{"formula": "gaseous FeS", "case": "name: iron monosulfide", "xc": "PBE0-D3(BJ)//ωB97X-D3(BJ)", "remark": "not checked against measurements", "ionisation energy (vertical) [eV]": 8.09, "VEA [eV]": 1.66}
{"formula": "gaseous GaBr3(py)", "case": "name: tribromo(pyridine)gallium", "xc": "ωB97M-V//ωB97X-D3(BJ)", "remark": "not checked against measurements", "ionisation energy (vertical) [eV]": 9.76, "adiabatic IP [eV]": 9.01, "VEA [eV]": 0.87, "adiabatic electron affinity (EA_a) [eV]": 1.38, "vertical detachment energy (VDE) of the anion [eV]": 1.71}
{"formula": "gaseous Mo(NtBu)Cl", "case": "name: (tert-butylimido)chloromolybdenum", "xc": "r2SCAN-D4//ωB97X-D3(BJ)", "remark": "not checked against measurements", "ionisation energy (vertical) [eV]": 7.91, "adiabatic IP [eV]": 7.29, "VEA [eV]": 0.83, "adiabatic electron affinity (EA_a) [eV]": 0.90, "vertical detachment energy (VDE) of the anion [eV]": 0.91}
{"formula": "gaseous LaH3", "case": "name: lanthanum trihydride", "xc": "PBE0-D3(BJ)//ωB97X-D3(BJ)", "remark": "not checked against measurements", "ionisation energy (vertical) [eV]": 8.78, "adiabatic IP (cation undergoes rearrangement) [eV]": 6.50, "VEA [eV]": 0.80, "adiabatic electron affinity (EA_a) [eV]": 0.86, "vertical detachment energy (VDE) of the anion [eV]": 0.95}
{"formula": "gaseous toluene", "xc": "B2GP-PLYP-D3(BJ)//ωB97X-D3(BJ)", "ionisation energy (vertical) [eV]": 8.91, "adiabatic IP [eV]": 8.71}
{"formula": "gaseous Co(MeCp)(CO)2", "case": "name: dicarbonyl(methylcyclopentadienyl)cobalt", "xc": "ωB97M-V//ωB97X-D3(BJ)", "remark": "the double hybrid and the other functionals disagree", "ionisation energy (vertical) [eV]": 7.24, "adiabatic IP [eV]": 6.72}
{"formula": "gaseous ZrMeF3", "case": "name: trifluoro(methyl)zirconium", "xc": "CCSD(T)//ωB97X-D3(BJ)", "remark": "not checked against measurements", "ionisation energy (vertical) [eV]": 10.74, "adiabatic IP [eV]": 9.77, "adiabatic electron affinity (EA_a) [eV]": 0.35, "vertical detachment energy (VDE) of the anion [eV]": 1.39}
{"formula": "gaseous AlMe(OtBu)", "case": "name: (tert-butoxo)(methyl)aluminium", "xc": "PBE0-D3(BJ)//ωB97X-D3(BJ)", "remark": "not checked against measurements", "ionisation energy (vertical) [eV]": 7.09, "adiabatic IP [eV]": 6.27, "VEA [eV]": 0.66, "adiabatic electron affinity (EA_a) [eV]": 0.96, "vertical detachment energy (VDE) of the anion [eV]": 1.20}
{"formula": "gaseous AlMe2(OPh)", "case": "name: dimethyl(phenoxo)aluminium", "xc": "B2GP-PLYP-D3(BJ)//ωB97X-D3(BJ)", "remark": "not checked against measurements", "ionisation energy (vertical) [eV]": 8.30, "adiabatic IP [eV]": 7.89, "adiabatic electron affinity (EA_a) [eV]": 0.22, "vertical detachment energy (VDE) of the anion [eV]": 1.18}
{"formula": "gaseous AlBr3(thf)", "case": "name: tribromo(tetrahydrofuran)aluminium", "xc": "PBE0-D3(BJ)//ωB97X-D3(BJ)", "remark": "not checked against measurements", "ionisation energy (vertical) [eV]": 9.39, "adiabatic IP [eV]": 9.00, "adiabatic electron affinity (anion is a weakly bound complex of fragments) [eV]": 0.38, "VDE of the anionic complex of weakly interacting fragments [eV]": 2.93}
{"formula": "gaseous ZnMe(NSi2H6)", "case": "name: (disilylamido)(methyl)zinc", "xc": "B2GP-PLYP-D3(BJ)//ωB97X-D3(BJ)", "remark": "not checked against measurements", "ionisation energy (vertical) [eV]": 9.28, "adiabatic IP [eV]": 8.73, "adiabatic electron affinity (EA_a) [eV]": 0.10, "vertical detachment energy (VDE) of the anion [eV]": 1.32}
{"formula": "gaseous Al(CF3)3", "case": "name: tris(trifluoromethyl)aluminium", "xc": "ωB97M-V//ωB97X-D3(BJ)", "ionisation energy (vertical) [eV]": 11.95}
{"formula": "gaseous Al(SH)3", "case": "name: tris(sulfanyl)aluminium", "xc": "r2SCAN-D4//ωB97X-D3(BJ)", "remark": "not checked against measurements", "ionisation energy (vertical) [eV]": 9.41, "adiabatic IP [eV]": 9.23, "adiabatic electron affinity (EA_a) [eV]": 0.94, "vertical detachment energy (VDE) of the anion [eV]": 2.09}
{"formula": "gaseous V(NMe2)4", "case": "name: tetrakis(dimethylamido)vanadium", "xc": "PBE0-D3(BJ)//ωB97X-D3(BJ)", "remark": "not checked against measurements", "ionisation energy (vertical) [eV]": 6.67, "adiabatic IP [eV]": 5.92, "adiabatic electron affinity (EA_a) [eV]": 0.49, "vertical detachment energy (VDE) of the anion [eV]": 1.00}
{"formula": "gaseous GaH3(py)", "case": "name: trihydrido(pyridine)gallium", "xc": "ωB97M-V//ωB97X-D3(BJ)", "remark": "not checked against measurements", "ionisation energy (vertical) [eV]": 9.52, "adiabatic IP [eV]": 8.46, "VEA [eV]": 0.19, "adiabatic electron affinity (EA_a) [eV]": 0.60, "vertical detachment energy (VDE) of the anion [eV]": 0.85}
{"formula": "gaseous Ta(NtBu)(OH)2", "case": "name: (tert-butylimido)dihydroxotantalum", "xc": "ωB97M-V//ωB97X-D3(BJ)", "remark": "not checked against measurements", "ionisation energy (vertical) [eV]": 7.43, "adiabatic IP [eV]": 6.94, "VEA [eV]": 0.78, "adiabatic electron affinity (EA_a) [eV]": 0.89, "vertical detachment energy (VDE) of the anion [eV]": 0.97}
{"formula": "gaseous GeMe2Br", "case": "name: bromodimethylgermanium", "xc": "ωB97M-V//ωB97X-D3(BJ)", "remark": "not checked against measurements", "ionisation energy (vertical) [eV]": 7.90, "adiabatic IP [eV]": 6.85, "VEA [eV]": 1.28, "adiabatic electron affinity (EA_a) [eV]": 2.14, "vertical detachment energy (VDE) of the anion [eV]": 2.72}
{"formula": "gaseous Ge2H4", "case": "name: digermene", "xc": "CCSD(T)//ωB97X-D3(BJ)", "ionisation energy (vertical) [eV]": 8.31}
{"formula": "gaseous WOF4(NHMe2)", "case": "name: (dimethylamine)tetrafluorooxotungsten", "xc": "B2GP-PLYP-D3(BJ)//ωB97X-D3(BJ)", "remark": "not checked against measurements", "ionisation energy (vertical) [eV]": 10.97, "first adiabatic ionization energy (cation fragmented but still loosely held together) [eV]": 9.12, "VEA [eV]": 1.02, "adiabatic electron affinity (EA_a) [eV]": 1.63, "vertical detachment energy (VDE) of the anion [eV]": 2.22}
{"formula": "gaseous WO3", "case": "name: tungsten trioxide", "xc": "r2SCAN-D4//ωB97X-D3(BJ)", "remark": "not checked against measurements", "ionisation energy (vertical) [eV]": 11.06, "adiabatic IP [eV]": 10.87, "VEA [eV]": 3.24, "adiabatic electron affinity (EA_a) [eV]": 3.39, "vertical detachment energy (VDE) of the anion [eV]": 3.86}
{"formula": "gaseous PtBr2", "case": "name: platinum dibromide", "xc": "CCSD(T)//ωB97X-D3(BJ)", "remark": "not checked against measurements", "ionisation energy (vertical) [eV]": 10.13, "VEA [eV]": 3.50, "adiabatic electron affinity (EA_a) [eV]": 3.62, "vertical detachment energy (VDE) of the anion [eV]": 3.75}
{"formula": "gaseous nPrSH", "case": "name: 1-propanethiol", "xc": "CCSD(T)//ωB97X-D3(BJ)", "ionisation energy (vertical) [eV]": 9.24, "adiabatic IP [eV]": 9.15}
{"formula": "gaseous TaCl5(PMe3)", "case": "name: pentachloro(trimethylphosphine)tantalum", "xc": "PBE0-D3(BJ)//ωB97X-D3(BJ)", "remark": "not checked against measurements", "ionisation energy (vertical) [eV]": 9.40, "adiabatic IP [eV]": 8.67, "VEA [eV]": 1.83, "adiabatic electron affinity (EA_a) [eV]": 2.13, "vertical detachment energy (VDE) of the anion [eV]": 2.44}
{"formula": "gaseous PbF3", "case": "name: lead trifluoride", "xc": "B2GP-PLYP-D3(BJ)//ωB97X-D3(BJ)", "remark": "not checked against measurements", "ionisation energy (vertical) [eV]": 11.76, "adiabatic IP [eV]": 10.92, "VEA [eV]": 4.58, "adiabatic electron affinity (EA_a) [eV]": 5.14, "vertical detachment energy (VDE) of the anion [eV]": 5.51}
{"formula": "gaseous FeOF", "case": "name: fluorooxoiron", "xc": "ωB97M-V//ωB97X-D3(BJ)", "remark": "not checked against measurements; a ground state's spin is unsure; spin-contaminated", "ionisation energy (vertical) [eV]": 11.13}
{"formula": "gaseous CH2Cl", "case": "name: chloromethyl radical", "xc": "PBE0-D3(BJ)//ωB97X-D3(BJ)", "remark": "not checked against measurements", "ionisation energy (vertical) [eV]": 8.98, "VEA [eV]": -0.10, "vertical detachment energy (VDE) of the anion [eV]": 1.43}
{"formula": "gaseous RuO2(OH)2", "case": "name: dihydroxodioxoruthenium", "xc": "r2SCAN-D4//ωB97X-D3(BJ)", "remark": "not checked against measurements; the double hybrid and the other functionals disagree", "ionisation energy (vertical) [eV]": 9.94}
{"formula": "gaseous Ru(C2H4)(CO)3", "case": "name: tricarbonyl(ethylene)ruthenium", "xc": "r2SCAN-D4//ωB97X-D3(BJ)", "remark": "not checked against measurements", "ionisation energy (vertical) [eV]": 8.18, "adiabatic IP [eV]": 7.49, "VEA [eV]": 0.94, "adiabatic electron affinity (EA_a) [eV]": 1.79, "vertical detachment energy (VDE) of the anion [eV]": 2.32}
{"formula": "gaseous TaOI2", "case": "name: diiodooxotantalum", "xc": "r2SCAN-D4//ωB97X-D3(BJ)", "remark": "not checked against measurements", "ionisation energy (vertical) [eV]": 8.52, "adiabatic IP [eV]": 8.15}
{"formula": "gaseous InCl2(dmae)", "case": "name: dichloro(2-dimethylaminoethoxo)indium", "xc": "PBE0-D3(BJ)//ωB97X-D3(BJ)", "remark": "not checked against measurements", "ionisation energy (vertical) [eV]": 9.33, "adiabatic IP (cation undergoes rearrangement) [eV]": 8.39, "adiabatic electron affinity (EA_a) [eV]": 1.24, "vertical detachment energy (VDE) of the anion [eV]": 2.41}
{"formula": "gaseous SiFCl", "case": "name: chlorofluorosilylene", "xc": "r2SCAN-D4//ωB97X-D3(BJ)", "remark": "this method's mean absolute error is over its lab check's limit", "ionisation energy (vertical) [eV]": 10.24, "adiabatic electron affinity (EA_a) [eV]": 0.94}
{"formula": "gaseous HfF2Cl2", "case": "name: dichlorodifluorohafnium", "xc": "PBE0-D3(BJ)//ωB97X-D3(BJ)", "remark": "not checked against measurements", "ionisation energy (vertical) [eV]": 11.93, "adiabatic IP [eV]": 11.40, "adiabatic electron affinity (EA_a) [eV]": 0.82, "vertical detachment energy (VDE) of the anion [eV]": 2.37}